- RuTi on amorphous Al2O3: r2SCAN with HSE06 band edges (remark: a learned potential made the glass; doubtful) hole barrier 4.40 eV
- orthorhombic ordered Hf0.4Zr0.4Ti0.2 [No. 63]: r²SCAN formation energy 0.05 eV/atom
- TaN (10-11) (P-62m) deposited on Hf2Te (001): r2SCAN+rVV10 work of separation 1.81 J/m², shortest distance across 2.18 Å, contact potential 0.610 eV
- P63/m PrBr3(10-10) on P-3m1 CaMg2As2(10-11): r2SCAN+rVV10 with HSE06 band edges (remark: 4f levels left out) valence offset (film less substrate) -3.46 eV, conduction offset (film less substrate) -0.994 eV